isolated neutral Os–Ir diatomic system, lowest-energy electronic solution found by scalar-relativistic r²SCAN => highest occupied orbital energy (0.45 Å apart) -3.46 eV, highest occupied orbital energy (0.5 Å apart) -4.06 eV, highest occupied orbital energy (0.6 Å apart) -4.34 eV, highest occupied orbital energy (0.7 Å apart) -4.55 eV, highest occupied orbital energy (0.8 Å apart) -5.05 eV, highest occupied orbital energy (0.9 Å apart) -5.29 eV